TlEuMnS3 (space group P21/m); r2SCAN meta-GGA; field gradient Vzz (Mn) 0.74 ×10²¹ V/m²; field gradient's asymmetry (Mn) 0.08; quadrupole coupling size (Mn) 5.89 MHz; highest NQR line (Mn) 1.77 MHz
CaPd4Zn2 (space group No. 69); r2SCAN meta-GGA; interband ε2 (0.5 eV) 28; interband ε2 (0.75 eV) 43; interband ε2 (1 eV) 41; interband ε2 (1.25 eV) 26; interband ε2 (1.5 eV) 26; interband ε2 (2 eV) 17
Na3Cr2H9 (space group P-3m1); r2SCAN meta-GGA; volume 10.5 Å³/atom
NbVSn (space group No. 107); r2SCAN meta-GGA; permittivity at 633 nm (ε1) 7.7; permittivity at 633 nm (ε2) 27
KMgPuBr6 (space group No. 163); r2SCAN+rVV10; energy of formation -1.85 eV/atom
YAg2ScO4 (space group No. 164); r2SCAN meta-GGA; elastic constant (C11) 187 GPa; elastic constant (C12) 67.4 GPa; elastic constant (C13) 82.5 GPa; elastic constant (C33) 305 GPa; elastic constant (C44) 9.8 GPa; elastic constant (C14) -0.8 GPa
SrMgAgAl2 (space group No. 44); r2SCAN meta-GGA; mean Bader basin volume (Sr) 20.4 Å³; mean Bader basin volume (Mg) 8.0 Å³; mean Bader basin volume (Ag) 35.1 Å³; mean Bader basin volume (Al) 26.7 Å³
MgFe2RuC (space group No. 123); r2SCAN meta-GGA; log moment slope with log volume 1.01; hydrostatic bulk modulus 166 GPa
UGeTe4 (space group No. 36); r2SCAN+rVV10; electrons per atom (filled shells, Te 5s) 1.8; band centre from the valence band top (filled shells, Te 5s) -10.79 eV; electrons per atom (filled shells, Te 5p) 4.1; band centre from the valence band top (filled shells, Te 5p) -2.38 eV
Ni3CrSe4 (space group P-43m); r2SCAN meta-GGA; states at the Fermi level per eV per atom of its element (Ni 3d) 1.00; states at the Fermi level per eV per atom of its element (Cr 3d) 0.65; states at the Fermi level per eV per atom of its element (Se 4p) 0.42
ZrV2F8 (space group No. 12); r2SCAN+U shifted to the HSE06 gap; refractive index at 589 nm (nearly perpendicular to the ab plane) 1.56; refractive index at 589 nm (at 6° from a) 1.67; refractive index at 589 nm (along b) 1.69
CuP3O9 (space group No. 9); r2SCAN meta-GGA; nearest neighbours (P–O) 1.49 Å; nearest neighbours (Cu–O) 1.94 Å
Bi4V2O11 (space group No. 8); r2SCAN shifted to the HSE06 gap with spin–orbit coupling; onset of direct absorption at 1 per μm 3.61 eV; calculated onset above band gap 0.13 eV; onset of direct absorption at 10 per μm 3.98 eV; direct absorption at 589 nm 0.00 per μm; efficiency of an ideal solar cell 0.5 μm thick by direct absorption 0.8 %
TmAu3 (space group No. 59); r2SCAN meta-GGA; resistivity times mean free path along worst axis 19.7 ×10⁻¹⁶ Ω m²
TlBiVI6 (space group No. 149); r2SCAN+U+rVV10; energy above hull 45 meV/atom; density 5.46 g/cm³; formation energy with spin-orbit coupling -0.546 eV/atom
Tl2HfSi3O9 (space group No. 176); r2SCAN meta-GGA; electrons per atom (filled shells, Tl 6s) 1.9; band centre from the valence band top (filled shells, Tl 6s) -2.65 eV; electrons per atom (filled shells, Tl 6p) 0.5; band centre from the valence band top (filled shells, Tl 6p) -2.84 eV; electrons per atom (filled shells, Hf 5d) 1.7; band centre from the valence band top (filled shells, Hf 5d) -3.56 eV
LiY3GeS7 (space group No. 173); r2SCAN meta-GGA; volume 20.4 Å³/atom
FeNpO4 (space group P21/c); HSE06 hybrid DFT; calculated least direct gap 1.34 eV
V7Ir6 (space group No. 166); r2SCAN meta-GGA; largest spin moment within a sphere 1.64 μB
Ag3Au4Ga2 (space group C2/m); r2SCAN meta-GGA; energy of formation -0.12 eV/atom
BaBi2 (space group No. 12); r2SCAN+rVV10; reflectance (450 nm) 45 %; reflectance (550 nm) 47 %; reflectance (633 nm) 48 %; reflectance (650 nm) 48 %
C10H8Cl3NOS (space group No. 2); r2SCAN+rVV10; nearest neighbours (C–H) 1.08 Å; nearest neighbours (C–O) 1.22 Å; nearest neighbours (C–N) 1.38 Å; nearest neighbours (C–C) 1.39 Å; nearest neighbours (C–Cl) 1.78 Å; nearest neighbours (C–S) 1.80 Å
Mg5In6Al (space group No. 71); r2SCAN meta-GGA; plasma frequency 8.13 eV; rms Fermi velocity 12.4 ×10⁵ m/s; resistivity times mean free path 9.60 ×10⁻¹⁶ Ω m²; lowest plasma frequency 7.59 eV; highest plasma frequency 8.48 eV; resistivity times mean free path along best axis 8.89 ×10⁻¹⁶ Ω m²
Fe5Rh2Pt5 (space group No. 12); r2SCAN meta-GGA; magnetisation 1.30 T; spin polarisation at Fermi level -31 %